First-principles data

Au (Fm-3m), Mn migration by the vacancy mechanism, fcc, on Au's site, paired with a vacancy of Au | r2SCAN meta-GGA | migration barrier in all three dimensions 0.66 eV | highest transition-state energy among solute hops 0.66 eV | Q_d 1.06 eV | monovacancy formation energy 0.46 eV | impurity-vacancy binding energy (positive for attraction) 0.05 eV
triclinic hafnium titanium oxide (HfTiO₄) (P1̄), Ti vacancy, in the growth that favours it most | r2SCAN with HSE06 band edges | defect formation energy with E_F halfway between the VBM and CBM 4.57 eV
rutile TiO₂, oxygen divacancy (V_O–V_O) | HSE06 hybrid DFT (remark: sensitive to the host's soft mode; v_O–v_O(+4) may not be converged) | E_bind (energy released on pairing) for (V_O–V_O)•••• from V_O•• + V_O•• 0.20 eV
L12 ZrPt₃ (Pm3̄m), (1 0 0) surface, terminated by 2 Pt, with ZrPt beneath and, on the other side, ZrPt-terminated, with 2 Pt beneath | r2SCAN meta-GGA | mean surface excess energy per unit area 2.23 J m⁻² | mean direction-averaged surface stress (tensile positive) 3.5 N/m
(FeₓGa₁₋ₓ)₂O₃ (x = 0.125) (R3̄c), disordered solid solution | r2SCAN+U | average magnitude of the local Fe spin moment (atomic spheres) 3.94 μ_B
monoclinic hafnium zirconium oxide (HfZrO₄) (Pc), Al-vacancy pair (Al_Zr–V_O), an ordered alloy | HSE06 hybrid DFT | charge-state transition level (1-/3-) referenced to the VBM 5.54 eV | charge-state transition level (1-/3-) under the CBM 0.05 eV
cubic copper magnesium oxide (Cu₆MgO₈) (Fm3̄m), (1 1 1) surface, O-terminated, with 3 Cu beneath and, on the other side, terminated by 3 O, with Cu₃Mg beneath | r2SCAN meta-GGA | mean surface excess energy per unit area 0.79 J m⁻² | mean direction-averaged surface stress (tensile positive) 2.0 N/m
La3Au3Bi4 (I-43d), (100) surface, ending in half a plane of La2Au2 over 2 Bi | r2SCAN+rVV10 | perpendicular relaxation of the outermost lanthanum atoms away from the slab's central plane -0.43 angstrom | perpendicular relaxation of the outermost gold atoms away from the slab's central plane -0.62 angstrom
In₃.₈₃₃Sc₂.₁₆₇WO₁₂ (R3̄), disordered solid solution | r2SCAN meta-GGA | mean In–O NN distance 2.19 angstrom | mean Sc–O NN distance 2.15 angstrom
rhombohedral cesium magnesium hydride (CsMgH₃) (R3̄m), native Mg interstitial | r2SCAN with HSE06 band edges (remark: further charges may be stable) | charge-state transition level (2+/1+) referenced to the VBM 2.65 eV | charge-state transition level (2+/1+) under the CBM 1.03 eV | charge-state transition level (1+/0) referenced to the VBM 3.06 eV | charge-state transition level (1+/0) under the CBM 0.62 eV
orthorhombic magnesium gallium fluoride (MgGaF₅) (C222₁), (0 0 1) surface, terminated by a half layer of F, with F beneath, from the bulk band edges | HSE06 hybrid DFT | electron affinity (EA) 3.7 eV
4H-SiC, Ti-vacancy pair (Ti_Si–V_C) | HSE06 hybrid DFT | total magnetic moment in charge state +2 0 μ_B | total magnetic moment in charge state +1 1 μ_B | total magnetic moment in charge state -1 1 μ_B | total magnetic moment in charge state -2 0 μ_B